First-principles data

1. Ti5Pt [C2/m, No. 12], on the lattice of V5Pt: r2SCAN calculated band gap 0.00 eV
2. ordered PbSe0.5Te0.5, ultrathin sheet: rMS-RPBEl calculated band gap 1.04 eV
3. RbLiWO4 [P63]: GW (G₀W₀@HSE06) calculated band gap 7.28 eV
4. SnGe3SSe3 [I4mm, No. 107]: HSE06 calculated band gap 0.54 eV
5. C12H8Br2AuN4 [P-1, No. 2]: HSE06 calculated band gap 0.00 eV
6. In4GaP4Sb [Imm2, No. 44]: HSEsol calculated band gap 0.67 eV
7. HoPo [I4/mmm, No. 139], +3% biaxial strain in the (001) plane: HSE03 calculated band gap 0.00 eV
8. Cs2SCl2Br4 [I4/mmm, No. 139]: LC-ωPBE calculated band gap 6.68 eV
9. Sn3Si2GeN8 [Cm, No. 8], at 10 GPa: HSE06 calculated band gap 2.70 eV
10. InGa4AlN6 [Pmm2, No. 25]: HSEsol calculated band gap 2.52 eV
11. PuIn2 [Cmmm], +2.25% biaxial strain in the (100) plane: HSEsol (remark: not the ground state) calculated band gap 0.00 eV
12. CS2 [Pbcn, No. 60]: TASK calculated band gap 3.96 eV
13. As2TeSeBr2 [P1, No. 1]: r2SCAN+D3(BJ) calculated band gap 0.66 eV
14. Ni3Ga [I4/mmm], +1.5% uniaxial strain along [110], other dimensions held: HISS calculated band gap 0.00 eV [observed: unstrained Ni3Ga (Cu3Au type, Pm-3m): band gap = 0 eV (a metal, no gap)]
15. Cs2AgRhF6 [Fm-3m, No. 225]: HSE06 calculated band gap 3.72 eV
16. Ga2AsBi [I-42d, No. 122], at 1.5 GPa: r2SCAN calculated band gap 0.00 eV